Simulation summary

Within r²SCAN with semicore states, an O atom (bonded to 3 Ga at 1.84 to 2.06 Å) in amorphous InGaZnO4 of low density (5.53 g/cm³) (defect-free, quenched sample 5) (remark: such values missed their lab check; a learned potential made the glass) is found to have an electric quadrupole coupling constant C_Q of the O-17 nucleus of 4.79 MHz.